DFT results

| Crystal | System | Method | Remark | Ga 2p core-level shift (CLS) from the mean Ga binding energy in the pristine film [eV] |
|---|---|---|---|---|
| amorphous InGaZnO4 with a low mass density of 4.75 g cm⁻³ | Ga atom (neighbours O at 1.81, 1.85 and 1.87 Å; H at 1.62 Å; nearest metal Zn at 2.71 Å; 1.62 Å from the defect) at an O vacancy holding two H (charge +2; as one H on metal and a hydroxyl; the missing O was bonded to 2 In and 1 Ga; nearest metals Ga at 1.7 Å, In at 2.0 Å, In at 2.3 Å, In at 3.6 Å and Zn at 4.6 Å) | r2SCAN ΔSCF | not checked against measurements; a learned potential made the glass; without the cell's charged background, about 0.2 eV higher per unit of positive charge | 0.09 |